Calculated properties

Compound	Symmetry	Case	Functional	Remark	Result
In0.5Ga0.5As(110) (clean surface)	-	Cl atom (bonded to In of the surface) of reacted HCl (split into Cl (on In) and H (on As)), at a coverage of 0.69/nm²	r²SCAN ΔSCF on r²SCAN+rVV10 geometries	its lab check passed, but had no case like this; the alloy is an ordered stand-in; other products may be lower	Cl 2p3/2 binding energy (referenced to the vacuum level of the adsorbate-free surface, calibrated to one measured line) 202.35 eV
Ta2AlC	P63/mmc	Fe on Al's site	r2SCAN	-	atomic magnetic moment of iron 2.88 Bohr magnetons; defect relaxation volume -0.1 Å³; closest Fe-Ta contact 2.84 angstrom; closest Fe-Al contact 2.99 angstrom
tetragonal P4mm PbTiO3 (001) grown on a SrO-terminated SrRuO3(001) bottom electrode and capped with an Ag(001) top electrode, in short circuit	-	17 cation planes thick, ending in TiO2, cubic perovskite SrRuO3 and fcc Ag strained to fit the film, abrupt single-domain model, polarized away from the top interface, at the interface that the polarization points toward	r²SCAN+rVV10	not checked against measurements; the top electrode is strained by up to 5.0%	out-of-plane separation Δz between the film's outermost cations and the electrode's terminating plane 1.94 angstrom; buckling of the interfacial electrode plane 0.27 angstrom; net Bader charge on the half of the electrode adjacent to the interface -0.22 e/nm²; mean Bader charge q_Bader of the film's outermost O -1.29 e; largest outward offset of the film's O from its terminal cation layer -0.18 angstrom
Pca2₁ ZrO2 with 3.12% Zn on cation sites, compensated by vacancies on 1.56% of O sites	-	uniform cation-plane-crossing switching path through Pbcm (oxygen crosses), (111) film, ε_biax = -2%, one quasirandom Zr31ZnO63 cell	r²SCAN+rVV10	this method missed its lab check; real films switch at far lower fields	Ec,int from the path's maximum slope, forward direction 12.6 MV/cm; intrinsic switching field from the maximum slope of the energy path, backward 12.9 MV/cm
Ni-decorated Σ9 (114)[1-10] symmetric tilt grain boundary in fcc Rh	-	substitutional at Rh site, 3.26 solute atoms/nm²	r²SCAN + Landauer transport	this method missed its lab check on pure metals' clean boundaries; what a magnetic solute adds depends strongly on the functional; the functionals differ on the solute's moment; may not be converged	spin-up specific resistance 0.879 fΩ m²; spin-down RA product 0.842 fΩ m²
(101) surface of α-cristobalite SiO2 with 4.9 Q³ silanols per nm²	-	reaction La-O-H* + GaMe3 → La-O-GaMe2* + CH4 (next cycle's ligand exchange; following O-H* + LaCp3 → O-La(C5H5)2* + CpH and then O-La(C5H5)2* + H2O → O-La(C5H5)(OH)* + CpH and then O-La(C5H5)(OH)* + H2O → O-La(OH)2* + CpH; the grafted La is bonded to two O and two OH of the surface), 1.63 nm² supercell	HSE06-D3(BJ)//r²SCAN+rVV10	the starting surface has a lower form	post-reaction slab LUMO (vs. vacuum, any volatile product removed) -1.13 eV
wurtzite GaN	P63mc	Cd at the Ga position neighboring Mn at the Ga position, charge 0, spin 3/2, about Cs symmetry, nucleus: Mn with 4 N at 1.79 to 1.94 Å, part of the defect and with the most spin	r²SCAN on HSE06 geometries	not checked against measurements; the sign means little, as η is near 1	e²Qq/h (⁵⁵Mn) 63.8 MHz
amorphous mixed oxide of indium, gallium and zinc in the atomic proportions 1:1:2	-	Zn atom (neighbours O at 1.90, 1.95 and 1.96 Å; H at 1.71 Å; nearest metal Ga at 2.85 Å; 1.71 Å from the defect) at interstitial H (charge -1; as H on metal; nearest metals Zn at 1.7 Å, Ga at 1.7 Å, Zn at 2.6 Å, Ga at 3.2 Å and In at 3.3 Å)	r²SCAN ΔSCF	not checked against measurements; a learned potential made the glass; usually not the lowest form at this charge; includes a lasting rearrangement of the glass; without the cell's charged background, about 0.2 eV higher per unit of positive charge	Zn 2p core-level binding energy shift relative to the Zn average in the defect-free film -0.17 eV
T-phase (P4mm) PbZr0.5Ti0.5O3 (001) layer between two grounded V (001) contacts	-	16 cation planes thick, ending in (Zr,Ti)O2 below and PbO above, ordered alloy, bcc V strained to fit the film, single domain, at the bottom electrode	PBEsol on r²SCAN+rVV10 geometries	the same calculation in r2SCAN+rVV10 missed its lab check; the electrode is strained by up to 5.3%; a band edge is near the Fermi level in r2SCAN+rVV10, so carriers may spill into the film; an interface reacted; carriers spilled into the film in r2SCAN+rVV10, so barriers and fields reflect a pinned band edge, not the interface; includes any change in the interface's bonding	change in electron barrier height on polarisation reversal (pointing away from the electrode minus towards it) 0.38 eV
a-In-Zn-O (cation ratio In:Zn = 2:1)	-	In atom (bonded to 5 O; 2.64 Å from the defect) at interstitial H (charge +1; as a hydroxyl; nearest metals In at 2.6 Å, In at 2.6 Å, In at 2.7 Å, Zn at 2.8 Å and Zn at 2.9 Å)	r2SCAN	such values missed their lab check, which had only other elements; a learned potential made the glass	QCC C_Q for In-115 -339 MHz; ηQ 0.88
ZnSe (F-43m) with 6.25% of the Se atoms replaced by P (1.4×10²¹ cm⁻³)	-	neutral dopants arranged periodically, fixed undoped r2SCAN cell, without spin-orbit interaction	r2SCAN	not checked against measurements	VBM position above EF 0.183 eV; EC − EF 1.991 eV
MgZn7Se8	F-43m	In at the Mg position, alloy with ordered site occupancies	DD-RSH-CAM	this method missed its lab check	maximum stable charge state, q_max 1 e; lowest stable charge state 0.00 e
OH⁻ attack on the Si-O bond of Si(OH)3-OH in water	-	explicit solvation by 2 further H2O, 1 mol dm⁻³ etchant, by an associative mechanism	ωB97M-V/SMD//B3LYP-D4	this method missed its lab check	ΔG of the reactant complex vs. separated reactants (25 °C) -17.9 kJ/mol; G(TS1) − G(separated reactants) for Si–O formation at 25 °C 26.8 kJ/mol; Gibbs energy of the addition intermediate at 25 °C measured from the isolated reactants 1.4 kJ/mol; Gibbs energy at 25 °C of the second transition state, where the silicon–oxygen bond breaks, referenced to infinitely separated reactants 27.9 kJ/mol; Gibbs free energy change from the separated reactants to the product complex at 25 °C -21.9 kJ/mol
SiHI2* → SiI2* + H* on a RuSi(110) slab (CsCl type, Ru/Si-terminated) with a preadsorbed F coverage of 14.4 nm⁻²	-	surface cell area 0.97 nm²	rev-vdW-DF2	this method missed its lab check on clean surfaces' barriers; the surface itself rearranges; the layer rearranges into a lower form than its reference; an adsorbed state may be short-lived; the layer has a lower arrangement that the search missed; the search may have missed a lower arrangement of the layer; may include a further rebuilding of the surface; the layer is metastable; only an estimate, as no saddle converged	reverse activation barrier from the separately adsorbed products 1.13 eV
otherwise adsorbate-free AlAs(110) surface	-	reaction Al(CH3)2* → AlCH3* + CH3(g) (desorption of a radical) at a surface As atom, 1.36 nm² surface cell	rev-vdW-DF2//r²SCAN+rVV10	not checked against measurements	ΔE_des 3.12 eV
ZrSi2	Cmcm	Bi at the Si position, lowest-energy inequivalent site, rich limits bounded by the elemental phases or spontaneous vacancy formation, competing compounds not considered	PBEsol on r²SCAN geometries	not checked against measurements	solution energy of Bi under Zr-rich conditions, relative to bulk Bi 0.77 eV; solution energy of Bi under Si-rich conditions, relative to bulk Bi 1.90 eV
the gas-phase dissociative electron attachment e⁻ + Te(OH)(OtBu) → Te(OtBu)⁻ + OH	-	-	r²SCAN-D4//ωB97X-D3(BJ)	not checked against measurements	thermodynamic energy threshold E_thr at 0 K 1.01 eV
alpha-quartz GeO2	P3121	Y on Ge's site next to a vacancy of O, charge 0, spin 1/2, about C1 symmetry, nucleus: O with 2 Ge at 1.75 to 1.77 Å, 1.77 Å from the atom with the most spin	HSE06	this charge is never the stable one	spin-up minus spin-down p occupation in the atom's PAW sphere 0.073 electrons
adsorbed CH3 on Al-terminated RuAl(100) carrying 14.9 pre-adsorbed F per nm²	-	surface cell area 1.07 nm²	r²SCAN+rVV10//rev-vdW-DF2	the same calculation in rev-vdW-DF2 missed its lab check on clean surfaces; the surface itself rearranges	energy of adsorption (negative = exothermic) -0.72 eV; change in E_ads with respect to the pristine surface (positive = less strongly bound) 1.40 eV
amorphous InGaZnO4 with a low mass density of 4.75 g cm⁻³	-	In atom (neighbours O at 2.07, 2.10, 2.11, 2.23, 2.41 and 2.54 Å; nearest metal In at 3.13 Å; 5.54 Å from the defect) at an O vacancy holding one H (charge 0; as H on metal; the missing O was bonded to 3 In; nearest metals In at 2.3 Å, In at 2.3 Å, In at 3.0 Å, Zn at 3.2 Å and Ga at 3.2 Å)	r2SCAN	a learned potential made the glass; this form is never the stable one in HSE06	integrated s spin density within the atom's PAW sphere 0.003 electrons; on-site p spin magnetisation within the PAW radius -0.001 electrons; d-projected spin population within the atomic PAW sphere 0.000 electrons
Ir(CO)3 adsorbed on Ir(111) already carrying 6.2 CH3C adsorbates per square nanometre	-	surface cell area 1.61 nm²	RPBE//rev-vdW-DF2	the same calculation in rev-vdW-DF2 missed its lab check on clean surfaces	formation energy w.r.t. Ir(s) + CH4(g) + H2O(g) + H2(g) 6.42 eV
silicon-rich hydrogenated amorphous silicon nitride (SiN:H) with 13% H (modelled as Si52N56H16)	-	reaction Si-H + HBr → Si-Br + H2 of one molecule with one Si-H bond, at one 1.5 Å bond picked for a low transition state and for a low product, with the attacked Si bonded to 1 H, 2 N and 1 Si, and the leaving H to 1 Si, in the product	r²SCAN+rVV10	the glass is a bond-switching model	Bader charge on Si at the site of attack 2.04 e; Bader charge of the bromine from the molecule -0.71 e
reaction Al(CH3CH(CH2)CH3)(Cp)* → Al(Cp)* + CH3CH(CH2)CH3* on Al-terminated D023-ZrAl3(110)	-	-	optB88-vdW//rev-vdW-DF2	the same calculation in rev-vdW-DF2 missed its lab check; no saddle, as the path falls straight to the products	ΔE_max of the proposed path vs. adsorbed reactant 0.07 eV
the gas-phase dissociative electron attachment e⁻ + TiPh(OMe)3 → Ti(OMe)3 + Ph⁻	-	-	r²SCAN-D4//ωB97X-D3(BJ)	not checked against measurements	thermodynamic energy threshold E_thr at 0 K 2.00 eV
zinc-blende InP	F-43m	As at the In position, spin magnetic moments of 0 and 1 μB in charge states +2 and +1, respectively	DD-r²SCAN	-	offset ΔQ of the potential energy curve minima for charge states +2 and +1 1.87 amu^½ Å; peak atomic displacement for the +2/+1 charge-state pair 0.11 angstrom
bixbyite In2O3	Ia-3	Ga at the In position neighboring Zr at the In position, charge +1, on the In site with 6 O at 2.18 Å and the In site with 6 O at 2.13 to 2.23 Å, atom: Ga with 6 O at 2.02 to 2.11 Å, part of the defect	HSE06 ΔSCF on r²SCAN geometries	such values missed their lab check, which had only other elements	Ga 2p core-level binding energy shift relative to substitutional Ga on the In site in charge state 0 0.33 eV
the aqueous cleavage of the Si-O bond of SiF3-OZr(OH)3 (a cluster model of a silicate of Zr) by F⁻	-	3 further explicit waters, etchant at 1 mol/L, associative path	PBE0-D3(BJ)/SMD//B3LYP-D4	this method missed its lab check; includes the metal's uptake of water; the metal may hold too few waters; forms with a further bridge, which can be much lower, were left out	G(INT3, adduct) − G(separated reactants) at 25 °C -38.1 kJ/mol; ΔG_TS4 relative to the sum of the isolated reactants (Si-O scission, T = 25 °C) 0.7 kJ/mol; Gibbs free energy change from the separated reactants to the product complex at 25 °C -20.6 kJ/mol
diffusion of the pair of substitutional Co and a vacancy on Si sites along the (114)[1-10] symmetric tilt grain boundary in C11b MoSi2	-	-	RPBE	not checked against measurements; may be too low, as the bulk's cell is small	migration barrier in the easiest direction minus the bulk's, plus the segregation energy -3.62 eV
wurtzite AlN	P63mc	Si on Al's site next to a vacancy of N, charge 0, C3v symmetry	HSE06 at r²SCAN's lattice	-	average Si–N bond length over 3 bonds to the defect Si 1.830 angstrom
the reaction SiClOC(CH3)(CHC(CH3)(O))* → SiOC(CH3)(CHC(CH3)(O))* + Cl* on Sc/Si-terminated ScSi(010) (axes c < a < b)	-	-	harmonic transition-state theory on optB88-vdW//rev-vdW-DF2	the same calculation in rev-vdW-DF2 missed its lab check on barriers	log10 of the forward rate constant in s⁻¹ at 200 °C 12.8; log10 of the forward rate constant in s⁻¹ at 300 °C 12.8; log10 of the forward rate constant in s⁻¹ at 400 °C 12.8; base-10 logarithm of the per-site reverse rate constant in s⁻¹ at 300 °C and unit coverages 4.9
monoclinic As2Te3	-	vanadium at the As position, Wyckoff 4i, first shell of 6 Te, mean neighbour distance 2.87 Å, at the chemical-potential limit most favourable to the defect (V: -1.64 eV, As: 0 eV, zero = pure element)	r²SCAN+rVV10 with HSE06 band edges	not checked against measurements	defect formation energy ΔHD,q (q = +2, EF = EV) 0.45 eV; defect formation energy ΔHD,q (q = 0, EF = EV) 0.32 eV; defect formation energy ΔHD,q (q = -1, EF = EV) 0.80 eV; defect formation enthalpy with the Fermi energy at midgap 0.32 eV
Si	Fd-3m	Ir on Si's site at the 90° Shockley partial, Burgers vector 1/6⟨112⟩, line along ⟨110⟩, glide plane (111), core structure: glide set, with the single-period reconstruction, one defect per 15.4 Å of line	HSE06 on r²SCAN geometries	not checked against measurements	ground-state charge of the core-segregated defect with EF at the middle of the band gap -1 e; most stable charge state in the bulk with the Fermi level at mid-gap 1 e; 0/-1 charge-state transition energy at the dislocation core, referenced to the bulk valence band edge 0.38 eV; +1/0 charge-state transition energy in the bulk crystal, away from the dislocation, referenced to the bulk valence band edge 0.61 eV; 0/-1 charge-state transition energy in the bulk crystal, away from the dislocation, referenced to the bulk valence band edge 0.93 eV